Computed values

compound; case; theory; remark; C_Q(¹⁷O) [MHz]
a-InGaZnO4; "O atom (bonded to 2 In and 1 Zn; 3.76 Å from the defect) at an O vacancy (charge 0; the missing O was bonded to 3 In and 1 Zn; nearest metals In at 1.5 Å, In at 2.0 Å, In at 2.4 Å, Zn at 2.5 Å and Zn at 3.1 Å)"; LAK on r²SCAN geometries; "such values missed their lab check; a learned potential made the glass"; 4.43